Computed values

GaN(0001) with three OH and one H$_{2}$O per four top-layer Ga atoms, one on each, etch step *Ga + *OH + HBr(g) → *Ga-Br + H2O(g) (HBr turning OH into H2O), simulation cell with a 1.05 nm² cross-section parallel to the surface
functional: RPBE//r²SCAN+rVV10
remark: not checked against measurements; a higher saddle may lie on the way; other bonds change too; the polar slab has an unscreened field; the saddle covers only a later part of the step; the saddle covers only part of the step; the saddle may be that of another motion; the surface is metastable, as it has a lower form
E$_{TS}$ − E$_{products}$(ads): -0.29 eV